Formula	Case	Theory	Remark	Energy of the activated complex relative to the reactant in the gas phase [eV]
reaction Rh(cod)(Cp)* → Rh(cyclo[CH2CH2CHCHCH2CHCHCH])(Cp)* + H* on Rh(111) precovered with 10.2 H per nm²	1.57 nm² cell, cod: 1,5-cyclooctadiene	r2SCAN+rVV10//rev-vdW-DF2	the same calculation in rev-vdW-DF2 missed its lab check on clean surfaces' barriers; any barrier to entering the layer is left out; the slab's lower magnetic state isn't used	-0.90
reaction Mo(CH2CHCH2)Cp(CO)2* → Mo(CH2CHCH2)(CO)2* + (Cp)* on Mo(110) precovered with 1.7 CH2CHCH2 per nm²	1.75 nm² of surface per periodic cell	RPBE//rev-vdW-DF2	a lower path may have been missed; only an estimate, as no saddle converged; DFT didn't follow the whole path	0.97
reaction Ni(CO)4* → Ni(CO)3* + CO* on Al/Ni-terminated NiAl(110) precovered with 6.4 CO per nm²	0.94 nm² of surface per periodic cell	RPBE//rev-vdW-DF2	any barrier to entering the layer is left out	2.09
the reaction CH3CH2CH2CH3* → CH3CH2CH2CH2* + H* on Co/Si-terminated CoSi(100)	-	RPBE//rev-vdW-DF2	the barrier may be too low, as DFT didn't follow the whole path	1.09
reaction Ru(cymene)(tmm)* → Ru(cymene)* + tmm* on Ru(0001) precovered with 10.1 H per nm²	1.59 nm² cell, cymene: p-cymene, tmm: trimethylenemethane	RPBE//rev-vdW-DF2	the search may have missed a lower arrangement of the layer; the path may rise further; any barrier to entering the layer is left out; only an estimate, as no saddle converged; the top lies below the separated reactants or products	0.59
O-transfer step from adsorbed CH₃N(CH₃)CHO to the Cu(111) surface, CH₃N(CH₃)CHO* → CH₃N(CH)CH₃* + O*	-	RPBE//rev-vdW-DF2	-	2.17
reaction Si3H8* → SiH3SiH2* + SiH3* on Si-terminated C54-TiSi2(111) precovered with 10.3 Cl per nm²	1.36 nm² of surface per periodic cell	rev-vdW-DF2	this method missed its lab check on clean surfaces' barriers; the layer has a lower arrangement that the search missed; the saddle has no imaginary mode on a rigid slab; the surface itself rearranges; counts from the reactant's rearranged layer; the top may be too high, as its layer is in a higher form than the reactant's; may include a further rebuilding of the surface	1.87
Si₂H₆(a) → 2 SiH₃(a) over the Ni/Si-terminated NiSi(111) facet	-	RPBE//rev-vdW-DF2	-	1.00
AlH₂I_ad → AlH₂_ad + I_ad on Al-terminated γ-TiAl (110)	-	optB88-vdW//rev-vdW-DF2	the same calculation in rev-vdW-DF2 missed its lab check	-1.82
the reaction Al(Me-amd)I2* → AlI2* + Me-amd* on Al/Sc-terminated Al3Sc(111)	Me-amd: N,N'-dimethylacetamidinate	r2SCAN+rVV10//rev-vdW-DF2	the same calculation in rev-vdW-DF2 missed its lab check; DFT didn't follow the whole path	-1.17
the reaction cyclo[CH2CH2CH2CH2CH2]* → cyclo[CH2CH2CH2CH2CH]* + H* on W(110)	-	RPBE//rev-vdW-DF2	-	1.04
Al(C₂H₅)₃_ad → Al(C₂H₅)₂_ad + C₂H₅_ad on O-precovered RuAl(100) (Al-term., 15.8 O_ad/nm²)	1.07 nm² of surface per periodic cell	optB88-vdW//rev-vdW-DF2	the same calculation in rev-vdW-DF2 missed its lab check on clean surfaces' barriers; the surface itself rearranges; may include a further rebuilding of the surface	-2.16
reaction Co(iPr-amd)2* → Co(CH3CH(CH3)NC(CH2)NCH(CH3)CH3)(iPr-amd)* + H* on Si-terminated CoSi2(111) precovered with 5.4 Cl per nm²	1.49 nm² cell, iPr-amd: N,N'-diisopropylacetamidinate	rev-vdW-DF2	this method missed its lab check on clean surfaces' barriers	-0.73
reaction Ir(EtCp)(chd)* → Ir(cyclo[C(CHCH3)CHCHCHCH])(chd)* + H* on Ir(111) precovered with 5.0 O per nm²	1.61 nm² cell, chd: 1,3-cyclohexadiene	optB88-vdW//rev-vdW-DF2	the same calculation in rev-vdW-DF2 missed its lab check on clean surfaces' barriers; any barrier to entering the layer is left out	-0.68
fragmentation of surface-bound Mo(CO)₆ into surface-bound Mo(CO)₅ and CO on the silicon-terminated (101̄1) face of MoSi₂ in its hexagonal form	-	RPBE//rev-vdW-DF2	-	1.60
reaction Al(hfac)I2* → AlI2* + hfac* on Al-terminated θ-CuAl2(001)	hfac: hexafluoroacetylacetonate	RPBE//rev-vdW-DF2	-	-0.46